{"compound": "reconstructed hydroxylated hexagonal La2O3(0001) with OH groups after adsorption of 5.0 HF/nm²", "system": "surface unit cell of 1.20 nm²", "method": "RPBE//r²SCAN+rVV10", "remark": "a rebuilt layer, which a real surface needn't reach", "shift of the vacuum level from the unmodified surface (against the potential deep in the slab) [eV]": 0.85}